Simulation summary

We ran RPBE on Si at the Σ3 (112)[1-10] symmetric tilt grain boundary in fcc Al (1.28 solute atoms per nm²) (remark: the same calculation in r2SCAN missed its lab check) and found that its segregation energy at the most stable site, relative to the most stable site in bulk Al (negative = bound) is -0.17 eV.